DFT results

1. Fe, (0001) film, ≈8-Å-thick layer: MS0 (remark: doubtful) work function 5.0 eV
2. orthorhombic Ca6IrAg5(100) surface in #65, thickness t = 7.6 Å: r2SCAN+D3(BJ)-ATM work function 2.9 eV